Calculated properties

Within RPBE ΔSCF on r2SCAN+rVV10 geometries, a surface Ir atom (bonded to 9 Ir, and to O and C of the adsorbate; 0.1 Å above the adsorbate-free surface's top heavy atom) beside intact adsorbed CoCp(CO)2 on bare (111)-oriented iridium surface (coverage 0.98 per nm²) (remark: its lab check passed, but had no case like this; partly dissociated, with a bond stretched by over 18%; at best metastable, as a reacted form is lower) is found to have an Ir 4f7/2 BE (vs. E$_F$, one-point calibration to experiment) of 60.58 eV and an Ir 4f7/2 CLS relative to the substrate component of -0.23 eV.